Calculated properties

crystal, space group, system, method, result
Ni3Zn3Ge4, Im-3m, "(211) slab, spin-unpolarized", r²SCAN, electron work function 4.54 eV
CuAsTeSe, P21/m, (001) slab, r²SCAN, electron work function 4.41 eV
BaLaN4, C2, -, isotropic Eliashberg theory in r2SCAN, isotropic Eliashberg Tc 1.1 K
TiTaBi2, P4mm, -, r2SCAN+D4, net magnetization 0.00 μ_B/atom